Relaxed structures from a DFT study of Ba on Hf's site in HfZrO4 (P-1)

They can include metastable forms and reference structures, such as a clean host or a free molecule. Learned potentials proposed many of the starting structures, and made any amorphous part.

A periodic cell (BaHf11O48Zr12, charge +1, atomic moments summing to 0.9 μB), relaxed in r2SCAN with forces of up to 0.34 eV/Å left:
72
Lattice="-6.0065 5.1987 -5.2178 -6.0416 -5.2094 -5.2139 -3.3502 0.0228 10.493" pbc="T T T"
O -8.615 -0.754 -7.156
Zr -10.376 0.125 -6.543
Hf -7.397 -2.329 -6.266
Hf -7.373 2.822 -6.286
O -9.14 1.754 -6.101
O -11.006 -1.301 -5.253
O -6.372 -3.952 -5.187
O -6.309 1.331 -5.096
O -11.398 1.277 -4.984
O -8.243 -1.615 -4.484
O -8.126 3.539 -4.452
Hf -9.857 -2.795 -4.096
Hf -9.803 2.419 -4.143
Hf -4.729 2.388 -4.099
Zr -6.986 -0.188 -3.677
Zr -12.11 -0.237 -3.607
O -8.627 0.955 -3.375
O -10.522 -1.362 -2.685
O -5.266 3.921 -2.711
O -10.904 1.349 -2.48
O -5.854 1.456 -2.471
O -5.578 -1.108 -2.44
O -5.824 -3.942 -2.31
O -7.855 -1.051 -1.834
O -12.84 -1.014 -1.781
O -2.627 -0.915 -1.818
O -7.654 4.287 -1.839
Zr -9.372 0.183 -1.487
Zr -4.327 0.257 -1.43
Zr -14.498 0.173 -1.349
Hf -6.496 -2.363 -1.008
Hf -6.537 2.819 -1.047
O -3.098 1.811 -0.825
O -8.136 -3.53 -0.662
O -8.135 1.653 -0.711
O -10.055 -1.332 -0.073
O -4.926 -1.264 -0.019
O -10.422 1.234 0.143
O -5.394 1.293 0.186
O -12.96 0.467 0.327
O -7.27 -1.666 0.833
O -7.273 3.509 0.832
O -12.309 -1.87 0.93
Hf -8.916 -2.815 1.163
Hf -8.949 2.387 1.178
Zr -11.095 -0.293 1.466
Zr -0.846 -0.153 1.504
Zr -6.053 -0.2 1.585
O -2.565 0.994 1.844
O -7.75 0.917 1.91
O -7.742 -4.24 1.991
O -9.588 -1.327 2.53
O -4.413 -1.315 2.494
O -9.558 3.924 2.624
O -10.061 -3.766 2.812
O -4.929 1.338 2.783
O -10.129 1.378 2.753
O -6.789 -1.008 3.515
Zr -3.276 0.299 3.701
Zr -8.527 0.253 3.782
Hf -5.36 -2.354 4.039
Hf -5.597 2.768 4.186
O -6.985 -3.65 4.511
O -7.289 1.683 4.519
O -3.745 -1.362 4.994
O -9.287 -1.134 5.144
O -9.128 3.894 5.211
O -4.434 1.241 5.388
O -5.548 -1.695 5.989
Ba -7.716 -2.537 6.641
Zr -5.114 0.032 6.981
O -6.981 0.774 7.056

A periodic cell (BaHf23O96Zr24, charge -2), relaxed in r2SCAN:
144
Lattice="4.2063 -10.4216 -5.2528 -4.2767 -10.3946 5.2606 -6.9153 -0.0147 -10.4522" pbc="T T T"
Zr -3.564 -10.618 -14.172
O -2.629 -9.187 -12.779
O -4.362 -11.337 -12.253
O -4.495 -6.172 -12.249
Zr -0.902 -10.25 -11.979
Hf -3.162 -12.821 -11.552
Hf -3.175 -7.605 -11.506
O -4.889 -13.874 -11.257
O -4.898 -8.689 -11.238
O -6.724 -11.675 -10.551
O -1.571 -11.717 -10.568
O -6.732 -6.492 -10.541
O -6.629 -1.312 -10.543
O -2.022 -9.141 -10.29
O -3.889 -12.175 -9.634
O -3.894 -6.963 -9.628
Hf -5.618 -8.047 -9.365
Hf -0.466 -8.032 -9.38
Hf -5.583 -2.834 -9.356
Ba -5.545 -18.268 -9.257
Hf -5.632 -13.225 -9.347
Zr -7.941 -15.798 -8.893
Zr -2.658 -15.79 -8.934
Zr -7.855 -10.638 -8.922
Zr -2.692 -10.641 -8.939
Zr -2.666 -5.45 -8.934
Zr -7.838 -5.431 -8.905
O -4.494 -14.806 -8.681
O 0.697 -9.561 -8.696
O -4.406 -9.543 -8.661
O -4.415 -4.373 -8.679
O -1.101 -11.768 -7.962
O -6.242 -6.573 -7.959
O -6.236 -11.746 -7.948
O -1.072 -6.586 -7.95
O -6.235 -1.411 -7.917
O -6.689 -9.076 -7.762
O -6.509 -16.739 -7.672
O -6.773 -14.188 -7.71
O -1.596 -14.235 -7.712
O -1.592 -9.065 -7.711
O -6.725 -3.875 -7.706
O -3.481 -16.507 -7.048
O -8.561 -11.3 -7.002
O -3.401 -11.286 -7.01
O 1.719 -11.266 -7.03
O -3.342 -6.068 -7.019
O -8.552 -6.048 -6.978
Zr -5.205 -15.392 -6.714
Zr -5.144 -10.203 -6.74
Zr -0.018 -10.191 -6.75
Zr -5.098 -4.98 -6.745
Hf -7.321 -7.594 -6.374
Hf -2.286 -17.998 -6.335
Hf -7.406 -12.794 -6.289
Hf -2.246 -12.794 -6.301
O -9.007 -8.678 -6.31
Hf -2.222 -7.606 -6.303
O -4.021 -19.057 -6.07
O 1.113 -8.633 -6.068
O -9.131 -13.881 -6.01
O -3.962 -13.861 -6.038
O -3.928 -8.686 -6.034
O -3.919 -3.464 -6.02
O -0.714 -16.889 -5.353
O -5.523 -6.459 -5.406
O -5.815 -16.906 -5.254
O -5.804 -11.716 -5.334
O -0.684 -11.684 -5.337
O -0.664 -6.48 -5.334
O -6.286 -14.355 -5.098
O -1.157 -14.332 -5.104
O -6.255 -9.165 -5.136
O -1.155 -9.143 -5.101
O -6.254 -3.912 -5.101
O -1.125 -3.936 -5.107
O -7.649 -6.941 -4.494
O -3.019 -17.358 -4.432
O -8.076 -12.265 -4.355
O -2.998 -12.156 -4.4
O 2.13 -12.135 -4.427
O -2.953 -6.984 -4.382
O 2.109 -6.967 -4.413
O -2.938 -1.776 -4.372
Hf -4.736 -7.995 -4.158
Hf -4.723 -13.23 -4.136
Hf 0.41 -13.202 -4.143
Hf 0.409 -8.026 -4.13
Hf -4.674 -2.805 -4.124
Zr -1.833 -15.842 -3.71
Zr -6.931 -10.666 -3.666
Zr -1.827 -10.62 -3.696
Zr -1.803 -5.43 -3.702
O 1.553 -14.735 -3.463
O -3.565 -14.741 -3.432
O -8.69 -9.893 -3.372
O 1.569 -9.552 -3.445
O -3.562 -9.538 -3.433
O -3.541 -4.349 -3.425
O -0.254 -16.962 -2.761
O -5.318 -11.786 -2.699
O -0.245 -11.763 -2.721
O -0.254 -6.566 -2.724
O -5.322 -6.538 -2.693
O -0.769 -19.429 -2.56
O -5.859 -14.263 -2.478
O -0.754 -14.243 -2.491
O -0.733 -9.051 -2.487
O -5.866 -9.036 -2.505
O -0.739 -3.825 -2.489
O -2.58 -16.493 -1.812
O -2.537 -11.253 -1.763
O -2.508 -6.045 -1.751
O -7.585 -11.282 -1.661
Zr -4.279 -15.396 -1.499
Zr 0.818 -15.354 -1.524
Zr -4.279 -10.169 -1.514
Zr 0.861 -10.193 -1.522
Zr -4.234 -4.965 -1.483
Zr 0.831 -4.979 -1.499
Hf -1.403 -18.005 -1.08
Hf -1.377 -12.786 -1.065
Hf -1.361 -7.594 -1.07
Hf -1.321 -2.355 -1.063
Hf -6.464 -12.808 -1.043
O -3.099 -13.861 -0.791
O -3.104 -8.626 -0.83
O -3.056 -3.423 -0.796
O -0.05 -16.685 -0.201
O -4.916 -11.672 -0.076
O -0.463 -19.638 -0.022
O -5.417 -9.12 0.101
O -0.299 -9.122 0.121
O -0.265 -3.919 0.136
O -0.303 -14.243 0.151
O -2.123 -12.159 0.832
O -2.112 -6.956 0.847
Hf -3.859 -13.193 1.121
Hf -3.841 -8.014 1.094
Zr -6.048 -10.606 1.549
O -2.721 -9.602 1.71
O -2.724 -14.712 1.827
O -4.476 -11.743 2.54
Zr -3.379 -10.135 3.722

A periodic cell (BaHf23O96Zr24, charge +2), relaxed in r2SCAN:
144
Lattice="4.2063 -10.4216 -5.2528 -4.2767 -10.3946 5.2606 -6.9153 -0.0147 -10.4522" pbc="T T T"
Zr -3.529 -10.653 -14.237
O -2.31 -9.233 -12.964
O -4.314 -11.317 -12.254
O -4.484 -6.148 -12.265
Zr -0.886 -10.358 -11.81
Hf -3.207 -12.853 -11.535
Hf -3.192 -7.49 -11.461
O -4.783 -8.724 -11.265
O -4.906 -13.907 -11.248
O -6.718 -11.697 -10.563
O -6.727 -6.495 -10.587
O -6.65 -1.321 -10.568
O -1.603 -11.757 -10.506
O -2.048 -9.147 -10.328
O -3.933 -6.86 -9.681
O -3.909 -12.204 -9.608
Hf -5.691 -13.203 -9.364
Hf -5.607 -8.05 -9.432
Hf -0.491 -8.02 -9.374
Hf -5.62 -2.814 -9.362
Ba -5.074 -17.934 -9.25
Zr -7.886 -10.656 -8.972
Zr -7.95 -15.812 -8.911
Zr -2.714 -10.645 -8.911
Zr -7.856 -5.431 -8.947
Zr -2.665 -5.408 -8.887
O -4.575 -14.854 -8.694
O 0.681 -9.528 -8.706
O -5.509 -20.22 -8.581
Zr -2.675 -15.486 -8.635
O -4.385 -9.498 -8.637
O -4.371 -4.239 -8.608
O -6.252 -6.589 -8.038
O -6.259 -11.741 -7.95
O -1.112 -11.749 -7.94
O -6.696 -9.121 -7.854
O -1.134 -6.58 -7.937
O -6.265 -1.528 -7.842
O -6.494 -16.79 -7.704
O -6.791 -14.188 -7.692
O -1.621 -9.055 -7.719
O -6.762 -3.945 -7.693
O -1.553 -14.171 -7.644
O -3.601 -16.607 -7.133
O -8.606 -11.323 -7.077
O 1.69 -11.282 -7.075
O -3.427 -11.289 -6.999
O -8.593 -6.141 -7.004
O -3.474 -6.111 -7.019
Zr -5.141 -10.21 -6.766
Zr -0.02 -10.164 -6.756
Zr -5.118 -4.891 -6.782
Zr -5.294 -15.359 -6.675
Hf -7.371 -7.707 -6.61
Hf -2.29 -18.008 -6.319
Hf -7.451 -12.756 -6.31
Hf -2.26 -7.611 -6.292
Hf -2.226 -12.742 -6.238
O -8.978 -8.751 -6.193
O -4.027 -19.111 -6.107
O -3.931 -13.914 -6.051
O 1.129 -8.646 -6.058
O -9.099 -13.894 -5.958
O -3.987 -8.693 -5.986
O -3.927 -3.426 -6.025
O -5.69 -6.646 -5.476
O -0.724 -16.891 -5.344
O -5.789 -11.726 -5.328
O -0.674 -11.655 -5.314
O -0.715 -6.476 -5.34
O -5.842 -16.864 -5.239
O -6.313 -14.313 -5.072
O -1.146 -14.32 -5.086
O -6.355 -9.171 -5.137
O -1.183 -9.119 -5.11
O -6.198 -3.965 -5.055
O -1.161 -3.904 -5.12
O -7.006 -6.619 -4.811
O -3.066 -17.334 -4.483
O 2.082 -6.913 -4.452
O -2.991 -1.67 -4.48
O -3.002 -12.147 -4.392
O 2.133 -12.117 -4.449
O -8.207 -11.985 -4.424
O -3.035 -6.942 -4.388
Hf -4.679 -13.275 -4.14
Hf 0.42 -13.207 -4.133
Hf -4.71 -8.055 -4.089
Hf 0.422 -8.026 -4.149
Hf -4.623 -2.774 -4.105
Zr -1.829 -15.849 -3.699
Zr -6.782 -10.73 -3.739
Zr -1.792 -10.611 -3.687
Zr -1.801 -5.422 -3.714
O -3.568 -14.768 -3.425
O 1.56 -14.732 -3.448
O -3.575 -9.557 -3.419
O 1.641 -9.511 -3.436
O -3.532 -4.318 -3.401
O -0.251 -16.968 -2.743
O -5.322 -11.789 -2.738
O -0.228 -11.762 -2.719
O -0.253 -6.561 -2.747
O -5.366 -6.494 -2.686
O -0.768 -19.436 -2.567
O -5.859 -14.257 -2.469
O -0.755 -14.254 -2.494
O -0.709 -9.063 -2.522
O -5.915 -9.047 -2.531
O -0.748 -3.829 -2.502
O -7.639 -11.252 -1.869
O -2.58 -16.511 -1.82
O -2.534 -11.254 -1.773
O -2.499 -6.057 -1.763
Zr 0.892 -10.205 -1.558
Zr -4.265 -15.412 -1.484
Zr 0.796 -15.378 -1.529
Zr -4.244 -10.167 -1.486
Zr 0.824 -4.957 -1.509
Zr -4.172 -4.982 -1.441
Hf -6.465 -12.791 -1.067
Hf -1.387 -12.803 -1.08
Hf -1.336 -7.603 -1.101
Hf -1.338 -2.351 -1.095
Hf -1.364 -18.017 -1.045
O -3.114 -13.867 -0.798
O -3.092 -8.631 -0.836
O -3.044 -3.428 -0.78
O 0.049 -16.74 -0.133
O -4.938 -11.658 -0.107
O -0.434 -19.596 -0.007
O -0.331 -14.263 0.142
O -5.418 -9.099 0.087
O -0.245 -9.126 0.057
O -0.258 -3.906 0.134
O -2.154 -12.14 0.787
O -2.102 -6.961 0.815
Hf -3.87 -13.192 1.11
Hf -3.835 -7.998 1.092
Zr -6.045 -10.568 1.545
O -2.688 -9.54 1.742
O -2.718 -14.678 1.842
O -4.494 -11.732 2.516
Zr -3.411 -10.139 3.73

A periodic cell (BaHf23O96Zr24, charge -1, atomic moments summing to 0.9 μB), relaxed in r2SCAN:
144
Lattice="4.2063 -10.4216 -5.2528 -4.2767 -10.3946 5.2606 -6.9153 -0.0147 -10.4522" pbc="T T T"
Zr -3.542 -10.59 -14.177
O -2.583 -9.153 -12.821
O -4.485 -6.173 -12.257
O -4.34 -11.32 -12.248
Zr -0.892 -10.255 -11.989
Hf -3.166 -12.811 -11.554
Hf -3.166 -7.61 -11.529
O -4.887 -13.87 -11.264
O -4.884 -8.697 -11.256
O -6.715 -11.689 -10.556
O -1.567 -11.723 -10.57
O -6.731 -6.499 -10.556
O -6.626 -1.302 -10.546
O -2.019 -9.15 -10.304
O -3.876 -12.197 -9.623
O -3.89 -6.962 -9.643
Hf -5.64 -13.22 -9.357
Hf -5.6 -8.058 -9.397
Hf -0.47 -8.036 -9.384
Hf -5.589 -2.822 -9.37
Ba -5.39 -18.21 -9.25
Zr -7.94 -15.808 -8.901
Zr -7.86 -10.651 -8.94
Zr -2.681 -10.642 -8.939
Zr -2.67 -5.458 -8.931
Zr -7.84 -5.43 -8.923
Zr -2.648 -15.671 -8.826
O -4.511 -14.847 -8.704
O -4.398 -9.55 -8.667
O 0.697 -9.563 -8.703
O -4.421 -4.367 -8.67
O -1.092 -11.774 -7.958
O -6.238 -11.749 -7.959
O -6.236 -6.578 -7.995
O -1.1 -6.589 -7.948
O -6.232 -1.407 -7.922
O -6.682 -9.094 -7.8
O -6.499 -16.751 -7.692
O -6.76 -14.193 -7.709
O -1.597 -14.228 -7.695
O -1.595 -9.067 -7.714
O -6.726 -3.868 -7.711
O -3.508 -16.528 -7.066
O -8.551 -11.293 -7.004
O -3.392 -11.286 -7.003
O 1.723 -11.263 -7.032
O -8.526 -6.056 -6.962
O -3.401 -6.089 -7.013
Zr -0.014 -10.184 -6.752
Zr -5.108 -4.943 -6.772
Zr -5.231 -15.394 -6.696
Zr -5.138 -10.231 -6.747
Hf -7.309 -7.645 -6.479
Hf -2.278 -18.005 -6.328
Hf -7.41 -12.798 -6.293
Hf -2.243 -12.783 -6.278
O -8.996 -8.669 -6.309
Hf -2.244 -7.618 -6.298
O -4.019 -19.055 -6.081
O 1.131 -8.644 -6.064
O -9.13 -13.883 -6.014
O -3.956 -13.876 -6.044
O -3.949 -8.694 -6.026
O -3.924 -3.456 -6.033
O -5.611 -6.534 -5.43
O -5.82 -16.909 -5.263
O -0.708 -16.893 -5.343
O -5.795 -11.744 -5.342
O -0.678 -11.678 -5.329
O -0.686 -6.489 -5.339
O -6.258 -9.208 -5.16
O -6.294 -14.368 -5.093
O -1.147 -14.333 -5.101
O -1.163 -9.139 -5.105
O -6.237 -3.93 -5.097
O -1.129 -3.943 -5.11
O -7.412 -6.966 -4.512
O -3.024 -17.356 -4.44
O -8.074 -12.276 -4.358
O -2.997 -12.163 -4.393
O 2.145 -12.13 -4.423
O -2.999 -6.974 -4.385
O 2.104 -6.954 -4.426
O -2.923 -1.782 -4.374
Hf -4.723 -13.24 -4.133
Hf 0.426 -13.201 -4.144
Hf -4.75 -8.039 -4.13
Hf 0.412 -8.026 -4.141
Hf -4.649 -2.784 -4.129
Zr -1.825 -15.846 -3.702
Zr -6.927 -10.688 -3.676
Zr -1.818 -10.622 -3.693
Zr -1.811 -5.437 -3.707
O 1.559 -14.744 -3.462
O -3.563 -14.752 -3.431
O -8.687 -9.9 -3.392
O -3.563 -9.55 -3.431
O 1.582 -9.544 -3.449
O -3.553 -4.353 -3.424
O -0.243 -16.968 -2.748
O -5.313 -11.799 -2.696
O -0.238 -11.768 -2.723
O -0.256 -6.57 -2.734
O -5.323 -6.523 -2.681
O -0.763 -19.438 -2.55
O -5.865 -14.275 -2.476
O -0.743 -14.25 -2.489
O -0.727 -9.057 -2.5
O -5.865 -9.04 -2.509
O -0.741 -3.829 -2.496
O -2.575 -16.5 -1.81
O -2.528 -11.254 -1.76
O -7.576 -11.282 -1.663
O -2.497 -6.043 -1.744
Zr -4.276 -15.406 -1.498
Zr 0.826 -15.364 -1.521
Zr -4.271 -10.178 -1.506
Zr 0.865 -10.202 -1.536
Zr -4.207 -4.975 -1.465
Zr 0.832 -4.985 -1.507
Hf -1.381 -18.006 -1.066
Hf -1.377 -12.8 -1.069
Hf -1.354 -7.605 -1.078
Hf -1.316 -2.352 -1.066
Hf -6.451 -12.809 -1.048
O -3.102 -13.867 -0.795
O -3.102 -8.626 -0.83
O -3.049 -3.416 -0.798
O -0.011 -16.705 -0.176
O -4.909 -11.672 -0.075
O -0.396 -19.596 0.005
O -0.3 -14.253 0.147
O -5.414 -9.118 0.102
O -0.288 -9.135 0.098
O -0.261 -3.92 0.132
O -2.12 -12.171 0.83
O -2.099 -6.968 0.852
Hf -3.863 -13.2 1.121
Hf -3.833 -8.016 1.099
Zr -6.04 -10.602 1.553
O -2.713 -9.604 1.713
O -2.722 -14.713 1.827
O -4.466 -11.744 2.543
Zr -3.373 -10.137 3.727

A periodic cell (BaHf23O96Zr24, charge +1, atomic moments summing to 0.9 μB), relaxed in r2SCAN:
144
Lattice="4.2063 -10.4216 -5.2528 -4.2767 -10.3946 5.2606 -6.9153 -0.0147 -10.4522" pbc="T T T"
Zr -3.528 -10.574 -14.179
O -2.497 -9.147 -12.842
O -4.446 -6.165 -12.257
O -4.32 -11.31 -12.225
Zr -0.919 -10.298 -11.956
Hf -3.187 -12.819 -11.539
Hf -3.149 -7.618 -11.545
O -4.889 -13.881 -11.257
O -4.858 -8.706 -11.267
O -6.834 -16.774 -10.586
O -6.706 -11.706 -10.551
O -1.57 -11.732 -10.56
O -6.72 -6.505 -10.576
O -6.632 -1.31 -10.548
O -2.006 -9.168 -10.306
O -3.886 -6.952 -9.655
O -3.868 -12.223 -9.596
Hf -5.663 -13.208 -9.361
Hf -5.583 -8.056 -9.427
Hf -0.475 -8.035 -9.388
Hf -5.637 -2.825 -9.364
Ba -5.173 -18.183 -9.207
Zr -7.872 -10.662 -8.961
Zr -7.92 -15.835 -8.913
Zr -2.679 -10.645 -8.924
Zr -2.679 -5.459 -8.917
Zr -7.847 -5.434 -8.948
Zr -2.677 -15.509 -8.655
O -4.561 -14.857 -8.699
O -4.385 -9.545 -8.653
O 0.699 -9.546 -8.708
O -4.405 -4.308 -8.642
O -1.092 -11.761 -7.951
O -6.233 -6.575 -8.024
O -6.24 -11.753 -7.946
O -1.125 -6.594 -7.947
O -6.227 -1.411 -7.908
O -6.683 -9.118 -7.847
O -6.461 -16.791 -7.735
O -6.776 -14.199 -7.693
O -1.557 -14.183 -7.651
O -1.601 -9.065 -7.71
O -6.737 -3.866 -7.71
O -3.576 -16.602 -7.125
O -8.552 -11.285 -7.004
O -3.398 -11.282 -6.983
O 1.718 -11.272 -7.048
O -8.531 -6.073 -6.995
O -3.461 -6.109 -7.002
Zr -5.132 -10.225 -6.756
Zr -0.005 -10.175 -6.751
Zr -5.111 -4.902 -6.784
Zr -5.28 -15.395 -6.679
Hf -7.363 -7.697 -6.606
Hf -2.274 -18.013 -6.318
Hf -7.416 -12.785 -6.309
O -9.03 -8.656 -6.319
Hf -2.248 -7.619 -6.295
Hf -2.231 -12.758 -6.237
O -4.022 -19.088 -6.139
O 1.153 -8.658 -6.054
O -9.109 -13.876 -5.98
O -3.935 -13.915 -6.047
O -3.974 -8.687 -5.999
O -3.92 -3.443 -6.035
O -5.736 -6.634 -5.427
O -5.832 -16.902 -5.266
O -0.703 -16.898 -5.333
O -5.793 -11.735 -5.319
O -0.668 -11.665 -5.315
O -0.7 -6.491 -5.341
O -6.315 -9.174 -5.151
O -6.309 -14.346 -5.075
O -1.132 -14.332 -5.083
O -1.169 -9.13 -5.108
O -6.207 -3.968 -5.073
O -1.132 -3.937 -5.109
O -7.058 -6.69 -4.758
O -3.044 -17.343 -4.477
O -2.992 -12.168 -4.378
O 2.159 -12.125 -4.418
O -3.019 -6.956 -4.379
O 2.109 -6.944 -4.442
O -2.93 -1.754 -4.408
O -8.121 -12.17 -4.332
Hf -4.695 -13.274 -4.124
Hf 0.442 -13.202 -4.133
Hf -4.697 -8.067 -4.089
Hf 0.423 -8.027 -4.15
Hf -4.621 -2.775 -4.124
Zr -1.811 -15.852 -3.694
Zr -6.802 -10.691 -3.69
Zr -1.787 -10.626 -3.684
Zr -1.795 -5.424 -3.704
O -8.77 -10.058 -3.591
O 1.56 -14.753 -3.464
O -3.555 -14.771 -3.422
O -3.563 -9.578 -3.422
O 1.603 -9.535 -3.44
O -3.54 -4.341 -3.406
O -0.232 -16.977 -2.734
O -5.29 -11.81 -2.696
O -0.225 -11.774 -2.713
O -0.244 -6.571 -2.742
O -5.35 -6.507 -2.679
O -0.759 -19.448 -2.548
O -5.858 -14.28 -2.471
O -0.736 -14.264 -2.482
O -5.874 -9.051 -2.518
O -0.72 -9.063 -2.516
O -0.731 -3.834 -2.496
O -2.564 -16.517 -1.81
O -7.578 -11.27 -1.73
O -2.506 -11.254 -1.745
O -2.48 -6.045 -1.736
Zr -4.263 -15.417 -1.49
Zr 0.829 -15.383 -1.517
Zr -4.234 -10.191 -1.473
Zr 0.871 -10.211 -1.54
Zr 0.855 -4.986 -1.514
Zr -4.171 -4.983 -1.442
Hf -6.445 -12.802 -1.057
Hf -1.373 -12.824 -1.066
Hf -1.332 -7.615 -1.09
Hf -1.321 -2.351 -1.072
Hf -1.344 -18.018 -1.047
O -3.103 -13.874 -0.794
O -3.098 -8.62 -0.84
O -3.039 -3.416 -0.787
O -4.903 -11.673 -0.075
O -0.355 -19.585 0.028
O -0.3 -14.282 0.145
O -5.411 -9.114 0.098
O -0.275 -9.146 0.074
O -0.254 -3.922 0.128
O -2.113 -12.191 0.833
O -2.08 -6.99 0.851
Hf -3.857 -13.212 1.128
Hf -3.825 -8.017 1.102
Zr -6.034 -10.592 1.553
O -2.714 -9.611 1.706
O -2.709 -14.721 1.834
O -4.467 -11.745 2.542
Zr -3.394 -10.159 3.732

A periodic cell (BaHf11O48Zr12, charge +2), relaxed in HSE06 with forces of up to 0.17 eV/Å left:
72
Lattice="-6.0065 5.1987 -5.2178 -6.0416 -5.2094 -5.2139 -3.3502 0.0228 10.493" pbc="T T T"
O -10.592 0.616 -8.555
O -8.538 -0.858 -7.13
Zr -10.243 0.037 -6.551
Hf -7.332 2.825 -6.307
Hf -7.338 -2.37 -6.179
O -9.083 1.69 -6.096
O -11.003 -1.337 -5.253
O -6.427 -4 -5.211
O -11.392 1.256 -5.093
O -6.282 1.346 -5.089
O -8.231 -1.622 -4.459
O -8.118 3.552 -4.51
Hf -9.787 2.392 -4.188
Hf -9.844 -2.821 -4.102
Hf -4.731 2.396 -4.098
Zr -12.109 -0.269 -3.664
Zr -6.962 -0.188 -3.661
O -8.605 0.959 -3.361
O -10.52 -1.383 -2.688
O -10.916 1.268 -2.578
O -5.411 3.727 -2.615
O -5.648 -4.03 -2.496
O -5.541 -1.192 -2.488
O -5.867 1.325 -2.449
O -2.656 -0.984 -1.924
O -7.82 -0.986 -1.818
O -12.8 -0.932 -1.767
O -7.719 4.257 -1.844
Zr -9.392 0.171 -1.508
Zr -4.334 0.247 -1.439
Zr -14.452 0.253 -1.383
Hf -6.554 2.777 -1.058
Hf -6.472 -2.299 -0.994
O -8.094 -3.52 -0.753
O -3.072 1.746 -0.82
O -8.227 1.641 -0.701
O -10.02 -1.328 -0.064
O -4.897 -1.245 -0.045
O -10.584 1.222 0.16
O -5.395 1.275 0.171
O -7.218 -1.659 0.806
O -7.298 3.49 0.815
O -12.369 -1.678 0.864
Hf -8.864 -2.82 1.106
Hf -8.945 2.343 1.176
Zr -11 -0.34 1.547
Zr -0.826 -0.228 1.462
Zr -6.022 -0.177 1.592
O -2.533 0.965 1.846
O -7.757 -4.319 1.868
O -7.735 0.918 1.906
O -4.461 -1.36 2.451
O -9.516 -1.315 2.517
O -9.584 3.936 2.59
O -9.995 -3.716 2.796
O -4.908 1.328 2.766
O -10.102 1.356 2.755
O -6.794 -0.93 3.475
Zr -3.265 0.294 3.657
Zr -8.479 0.264 3.784
Hf -5.554 -2.508 3.883
Hf -5.588 2.806 4.179
O -7.167 -3.535 4.362
O -7.264 1.707 4.518
O -3.908 -1.435 5.002
O -9.253 -1.103 5.165
O -9.077 3.927 5.191
O -4.382 1.235 5.385
O -5.18 -1.4 5.666
Ba -7.433 -2.285 6.523
Zr -5.074 0.153 7.079
O -6.947 0.816 7.061

A periodic cell (BaHf11O48Zr12, charge +1, net moment 1 μB), relaxed in HSE06 with forces of up to 0.16 eV/Å left:
72
Lattice="-6.0065 5.1987 -5.2178 -6.0416 -5.2094 -5.2139 -3.3502 0.0228 10.493" pbc="T T T"
O -8.52 -0.879 -7.006
Zr -10.305 0.124 -6.672
Hf -7.336 2.844 -6.298
Hf -7.332 -2.353 -6.187
O -9.101 1.732 -6.127
O -10.988 -1.302 -5.301
O -6.342 -3.981 -5.165
O -11.367 1.241 -5.062
O -6.299 1.345 -5.092
O -8.107 3.558 -4.487
O -8.172 -1.692 -4.39
Hf -9.782 2.402 -4.192
Hf -9.856 -2.809 -4.122
Hf -4.753 2.414 -4.113
Zr -12.088 -0.247 -3.67
Zr -6.967 -0.185 -3.664
O -8.62 0.945 -3.373
O -10.508 -1.374 -2.697
O -5.371 3.857 -2.68
O -10.922 1.282 -2.565
O -5.537 -1.16 -2.513
O -5.861 1.408 -2.461
O -5.854 -3.93 -2.355
O -2.67 -0.973 -1.917
O -7.792 -0.944 -1.77
O -7.729 4.288 -1.795
O -12.746 -0.861 -1.702
Zr -9.392 0.179 -1.492
Zr -4.351 0.24 -1.452
Zr -14.452 0.243 -1.399
Hf -6.474 -2.396 -1.061
Hf -6.555 2.816 -1.052
O -8.203 -3.47 -0.762
O -3.057 1.722 -0.816
O -8.235 1.696 -0.723
O -4.915 -1.258 -0.069
O -10.029 -1.32 -0.048
O -10.567 1.224 0.143
O -5.408 1.276 0.153
O -12.301 -1.829 0.944
O -7.18 -1.765 0.876
O -7.257 3.446 0.865
Hf -8.879 -2.817 1.127
Hf -8.953 2.34 1.178
Zr -0.837 -0.127 1.514
Zr -11.042 -0.311 1.578
Zr -6.045 -0.201 1.557
O -13.043 0.36 1.64
O -7.811 -4.402 1.809
O -2.6 0.939 1.841
O -7.78 0.856 1.852
O -4.455 -1.354 2.452
O -9.521 -1.333 2.565
O -9.584 3.932 2.6
O -4.94 1.346 2.749
O -10.024 -3.744 2.812
O -10.096 1.362 2.763
O -6.741 -0.841 3.494
Zr -3.321 0.297 3.668
Zr -8.482 0.25 3.784
Hf -5.572 -2.484 3.884
O -7.251 -3.409 4.223
Hf -5.579 2.8 4.178
O -7.316 1.775 4.467
O -3.976 -1.419 5.056
O -9.23 -1.102 5.182
O -9.081 3.95 5.198
O -4.446 1.225 5.378
O -5.256 -1.471 5.736
Ba -7.584 -2.537 6.573
O -6.993 0.788 7.023
Zr -5.121 0.143 7.072
